| formula | symmetry | system | method | remark | result |
|---|---|---|---|---|---|
| Cl_O-doped Zn2SnO4 (P4122) at 6.25% site fraction, 3.1×10²¹ Cl/cm³ | - | periodic array of neutral dopants, site beside 3 Zn and 1 Sn, at the undoped r2SCAN lattice, no spin-orbit coupling | LAK on r²SCAN geometries | not checked against measurements | shift of the valence band edge on doping (aligned at the host's cores) -0.092 eV; spectral weight kept by the valence band edge 84 %; share of the valence band edge on Cl 1.1 %; shift of the conduction band edge on doping (aligned at the host's cores) -0.019 eV; spectral weight kept by the conduction band edge 95 %; share of the conduction band edge on Cl 2.5 % |
| monoclinic ZrO2 | P21/c | Pb on Zr's site, net spin 0 μB at charge 0 and 1 μB at charge -1 | DFT-HSE06 | one charge is never the lowest (negative U) | mass-weighted displacement ΔQ between the charge states (0/-1) 1.69 amu^½ Å; largest displacement of an atom between the charge states (0/-1) 0.16 Å |
| clean (001)-oriented C54 TiSi2 surface | - | Ta atom (bonded to 4 N, and to 2 Si of the surface) of intact adsorbed Ta(NtBu)(NEt2)3, θ = 0.64 nm⁻² | r²SCAN+rVV10 | the thin slab distorts; the surface is metastable, as it has a lower form; partly dissociated, with a bond stretched by over 18%; at best metastable, as a reacted form is lower; a bond of the surface opens | shortest bond length Ta-N 1.79 Å; longest bond length Ta-N 2.40 Å; shortest bond length Ta-Si (to the surface) 2.78 Å; longest bond length Ta-Si (to the surface) 2.89 Å; height above the adsorbate-free surface's top heavy atom 2.4 Å |
| Mn-doped 3C-SiC (F-43m) with 3.12% of the Si sites substituted (1.5×10²¹ cm⁻³) | - | periodic dopant array, charge state q = 0, cell fixed to the undoped r2SCAN lattice, local symmetry -43m | DFT-r2SCAN | not checked against measurements | mean nearest-neighbor distance of Mn 1.961 Å; displacement of Mn from the lattice site 0.00 Å; magnetic moment per dopant 3 μB; mean nearest-neighbor distance of the replaced atom in the undoped host 1.887 Å |
| the reaction Al(iPr-amd)* → Al* + iPr-amd* on Al/Cu-terminated η2-CuAl(001) (axes b < c < a) | - | iPr-amd: N,N'-diisopropylacetamidinate | r²SCAN+rVV10//rev-vdW-DF2 | this method puts whole depositions too far uphill | reaction energy (each species adsorbed separately) -0.37 eV |
| fluorinated α-Al2O3(0001), with 15.3 F per nm² | - | ligand transfer F* + In(CH3)3 → CH3* + InF(CH3)2, which hands CH3 to a top Al atom (originally bonded to 3 O and 3 F), 1.37 nm² cell | r²SCAN+rVV10 | not checked against measurements | adsorption energy before reaction (negative if bound) -0.45 eV; reaction energy (from the separated reactants to the separated products) 1.64 eV; reaction energy (from the separated reactants to the adsorbed products, before desorption) 0.29 eV; desorption energy of the gaseous product 1.35 eV |
| lanthanum-doped HfO2 in the polar Pca2_1 phase, La on 6.25% of cation sites with compensating V_O on 1.56% of O sites | - | biaxially strained (0%) (111) film, single Hf30La2O63 SQS, coherent polarization reversal by exchange of the polar and nonpolar spacer layers | DFT (LDA) | the same calculation in r2SCAN+rVV10 missed its lab check; another path to the same state is lower; real films switch at far lower fields | intrinsic coercive field from the path's steepest slope (forward) 13.7 MV/cm; intrinsic coercive field from the path's steepest slope (backward) 6.9 MV/cm |
| bare molybdenum (110) substrate | - | band of the antisymmetric C-H stretch of CH3 bonded to C (4 modes per cell) at the reacting site after the step AlMe2(OiPr) → AlMe(OiPr)* + Me*, 1.1 nm² supercell | rev-vdW-DF2 | the product may have lower forms | mean length of the stretching bonds 1.102 Å |
| alpha-quartz germanium oxide | - | H_i-Hf_Ge associate, charge 0, spin 1/2, about C1 symmetry, nucleus: O with 1 Ge at 1.72 Å and 1 Hf at 1.93 Å, 3.38 Å from the atom with the most spin | r²SCAN on HSE06 geometries | this charge is never the stable one; in a test radical the isotropic part was over 25% off the all-electron value | isotropic ¹⁷O hyperfine coupling a -22.9 MHz; axial ¹⁷O hyperfine coupling b (A∥ = a + 2b) -1.30 MHz |
| wurtzite ZnO | P63mc | N on O's site next to S on O's site, charge +2, spin 1/2, about C1 symmetry | r²SCAN on HSE06 geometries | - | net spin on all the N atoms 0.39 electrons; net spin on all the O atoms 0.16 electrons; net spin on all the S atoms 0.31 electrons; net spin on all the Zn atoms 0.14 electrons |
| polar orthorhombic (Pca21) HfO2 with Al on 9.38% of the cation sites and V on 9.38% of the cation sites | - | stress-free, one quasi-random Hf26Al3V3O64 cell, single domain, axis 1 the long one and 3 along the polarization as counted from fluorite | r²SCAN+rVV10 | not checked against measurements; functionals disagree widely | piezoelectric constant d33 1.7 pm/V; piezoelectric constant d33,f of a clamped film (along c) -3.38 pm/V |
| amorphous multicomponent oxide with In, Ga and Zn cations in a mole ratio of 5:1:6 | - | Zn atom (bonded to 4 O; 3.73 Å from the defect) at an O vacancy (charge 0; the missing O was bonded to 2 In and 2 Zn; nearest metals In at 1.8 Å, In at 1.9 Å, Zn at 2.0 Å, Zn at 2.6 Å and Ga at 3.7 Å) | LAK on r²SCAN geometries | such values missed their lab check; a learned potential made the glass | quadrupole coupling C_Q of ⁶⁷Zn 18.5 MHz |